DFT results

HSE06 hybrid DFT gives the magnesium-hydrogen pair (Mg(B)–H(i)) in c-boron nitride (charge -1, spin 1/2, about C3v symmetry, nucleus: N with 4 B at 1.54 to 1.61 Å, 1.83 Å from the atom with the most spin, mean of 3 alike) (remark: this charge is never the stable one) a ¹⁴N A-tensor eigenvalue of smallest magnitude of 20.7 MHz, an intermediate-magnitude principal value of the ¹⁴N hyperfine tensor of 21.0 MHz, a ¹⁴N hyperfine A-tensor eigenvalue with the largest absolute value of 30.0 MHz and a part of the ¹⁴N hyperfine constant a_iso due to core-electron spin polarization of -2.33 MHz.
HSE06 hybrid DFT predicts that the beryllium-hydrogen pair (Be(Al)–H(i)) in wurtzite aluminium nitride (charge -1, spin 1/2, about Cs symmetry, nucleus: N with 4 Al at 1.87 to 1.92 Å and 1 H at 2.14 Å, 2.14 Å from the atom with the most spin) (remark: this charge is never the stable one) has a ¹⁴N A-tensor eigenvalue of smallest magnitude of 8.07 MHz, an intermediate-magnitude principal value of the ¹⁴N hyperfine tensor of 8.09 MHz, a ¹⁴N hyperfine A-tensor eigenvalue with the largest absolute value of 16.9 MHz and a part of the ¹⁴N hyperfine constant a_iso due to core-electron spin polarization of -2.57 MHz.